Simulation summary

orthorhombic Fe₃Ni₃P₄Cl₄ (Imm2, No. 44)
functional: PBE
remark: not the ground state
E_form: -0.2 eV atom⁻¹

orthorhombic In₂Ga₃Sb₂As₃ (Imm2, No. 44)
functional: vdW-DF-cx
remark: doubtful: it includes the strain energy of another functional's geometry
E_form: -0.2 eV atom⁻¹

TiRuO3 (R-3)
functional: r2SCAN
E_form: -2.2 eV atom⁻¹

orthorhombic GaC₂N (P222₁, No. 17)
functional: rSCAN
remark: doubtful: it includes the strain energy of another functional's geometry
E_form: 0.7 eV atom⁻¹